First-principles data

PET-OMat-S (machine-learned potential) gives Ga substituting for Si (site 5 of 5) in PbGeSi14 in P-42m (1 in 28) a substitution energy of 0.23 eV.